DFT results

Formula	Symmetry	Case	Theory	Mean distance to the closest neighbouring atom [Å]	Shortest Sr–neighbor distance in the first coordination shell [Å]	Maximum first-shell bond length around strontium [Å]
NiLaCa$_{2}$Sr	P4/mmm	-2.25% biaxial strain in (100), no Poisson relaxation	r2SCAN meta-GGA	2.972	3.867	4.090